Computed values

| Formula | Space group | System | Functional | Remark | Result |
|---|---|---|---|---|---|
| bare zinc-blende ZnS(110) | - | C atom (bonded to 3 H and Si; one of 3 alike) of intact adsorbed SiMe3Cl, 0.82 nm⁻² coverage | r2SCAN+rVV10 | - | carbon–hydrogen bond length 1.09 angstrom; carbon–silicon bond length 1.85 angstrom; z − z(top heavy atom of the adsorbate-free surface) 4.1 angstrom |
| clean (010) surface of β-Ga2O3 | - | C atom (bonded to 3 H and N; 2.3 Å above the adsorbate-free surface's top heavy atom) of intact adsorbed HfCp(NMe2)3, 0.73 nm⁻² coverage | r2SCAN+rVV10 | the surface is metastable, as it has a lower form; partly dissociated, with a bond stretched by over 18%; a bond of the surface opens | carbon–hydrogen bond length 1.09 angstrom; carbon–nitrogen bond length 1.49 angstrom |
| zinc-blende aluminium arsenide | F-43m, no. 216 | C substituting for As complexed with an interstitial H atom, charge state 0, C_3v symmetry | HSE06 at r2SCAN's lattice | - | length of the C–H bond at the defect center in a supercell of 64 lattice sites with single-k-point sampling 1.118 angstrom |
| clean Ti(0001) | - | C atom (in C6H12NSi2; bonded to H and Si, and to 3 Ti of the surface; one of 3 alike) of reacted SiMe3(NHSiMe3) (split into C6H12NSi2 (on Ti) and 7 × H (on Ti)), 0.84 nm⁻² coverage | r2SCAN+rVV10 | other products may be lower | carbon–hydrogen bond length 1.11 angstrom; carbon–silicon bond length 1.83 angstrom; shortest adsorbate–surface C–Ti distance 2.15 angstrom; d_max(C–Ti) to the surface 2.18 angstrom; z − z(top heavy atom of the adsorbate-free surface) 1.6 angstrom |
| hydroxylated α-Al2O3(0001), with 15.3 bridging OH per nm² | - | C atom (bonded to 3 H and O; one of 4 alike) of intact adsorbed Zr(OMe)4, coverage 0.73 per nm² | r2SCAN+rVV10 | - | carbon–hydrogen bond length 1.10 angstrom; carbon–oxygen bond length 1.40 angstrom; z − z(top heavy atom of the adsorbate-free surface) 3.3 angstrom |
| bixbyite-phase Y2O3 (111) surface after fluorination (3.1 × 10¹⁴ bridging F atoms/cm²) | - | C atom (in CHO2; bonded to H and 2 O) of reacted HCOOH (split into CHO2 (on Y) and H (on O)), 0.52 nm⁻² coverage | r2SCAN+rVV10 | other products may be lower | carbon–hydrogen bond length 1.10 angstrom; length of the shortest carbon–oxygen bond 1.24 angstrom; longest C–O bond length 1.27 angstrom; z − z(top heavy atom of the adsorbate-free surface) 1.1 angstrom |
| bare CoSi2(111) slab whose topmost trilayer is Si–Co–Si | - | C atom (bonded to H and 2 C; one of 4 alike) of intact adsorbed HfCp(NMe2)3, 0.91 nm⁻² coverage | r2SCAN+rVV10 | partly dissociated, with a bond stretched by over 18% | carbon–hydrogen bond length 1.08 angstrom; min. C-C bond distance 1.37 angstrom; largest bond length d(C–C) 1.43 angstrom; z − z(top heavy atom of the adsorbate-free surface) 5.7 angstrom |
| adsorbate-free wurtzite-type ZnO(10-10) | - | C atom (in CHO2; bonded to H and 2 O) of reacted HCOOH (split into CHO2 (on Zn) and H (on O)), 0.75 nm⁻² coverage | r2SCAN+rVV10 | other products may be lower | carbon–hydrogen bond length 1.10 angstrom; length of the shortest carbon–oxygen bond 1.25 angstrom; longest C–O bond length 1.27 angstrom; z − z(top heavy atom of the adsorbate-free surface) 2.4 angstrom |